{"formula": "CaSc2O4", "sg": "Pnma", "xc": "HSE06", "strongest infrared line in HSE06 [cm⁻¹]": 302, "strength of the strongest infrared line in HSE06 [km/mol per formula unit]": 2059, "strength per volume of all the infrared lines in HSE06 [km/mol per Å³]": 82.73, "share of the strongest infrared line in the strength of all, in HSE06 [%]": 30, "highest vibration at Γ, without the longitudinal shift, in HSE06 [cm⁻¹]": 699}
{"formula": "LiZrCu4", "sg": "F-43m", "xc": "r2SCAN", "net magnetic moment [μB per atom]": 0.00}
{"formula": "Ag2BeSiS4", "sg": "I-4", "case": "chlorine interstitial (Cl_i)", "xc": "r2SCAN, against HSE06's band edges", "defect's donor level, below the conduction-band bottom [eV]": 2.13, "defect's acceptor level, above the valence-band top [eV]": 1.25, "defect's deepest level, from the nearer band edge [eV]": 1.25}
{"formula": "Ta4Nb8O28BrF3", "sg": "Cmmm", "xc": "HSE06", "formation energy [eV per atom]": -2.74}
{"formula": "RhGe32Si31 (211) surface", "sg": "P-43m", "xc": "r2SCAN", "surface energy [J/m²]": 1.31}
{"formula": "MnNi4Ga3", "sg": "R-3m", "case": "(01-15) surface", "xc": "r2SCAN", "work function [eV]": 4.41}
{"formula": "ZrNb3Al2C2", "sg": "P3m1", "xc": "r2SCAN", "net magnetic moment [μB per atom]": 0.00}
{"formula": "orthorhombic perovskite SrZrO3 (010) surface", "sg": "Pnma", "xc": "r2SCAN+rVV10", "surface energy [J/m²]": 1.44}
{"formula": "Pb31SbSe32", "sg": "R3m", "xc": "r2SCAN+rVV10", "net magnetic moment [μB per atom]": 0.00}
{"formula": "CsBiCl4", "sg": "C2/c", "xc": "HSE06", "calculated least direct gap [eV]": 4.59}
{"formula": "clinopyroxene CaZnGe2O6", "sg": "C2/c", "xc": "HSE06", "complexity factor of the electrons in HSE06": 1, "electron mass in HSE06, in the lightest direction [mₑ]": 0.35, "electron mass in HSE06, in the heaviest direction [mₑ]": 0.38, "least vertical distance from the electrons' band to the next, near its edge, in HSE06 [eV]": 2.38, "assured complexity factor of the electrons in HSE06": 1, "assured density-of-states mass of the electrons in HSE06 [mₑ]": 0.36}
{"formula": "Ba2Zr7O16", "sg": "R-3", "xc": "DD-r2SCANH with spin-orbit coupling", "calculated band gap [eV]": 6.21}